formula, space group, system, theory, defect formation enthalpy ΔHf [eV]
Ga7P3As4, R3m, "neutral As vacancy (site 2 of 4), 42-atom cell, from the pure elements", r2SCAN, 3.68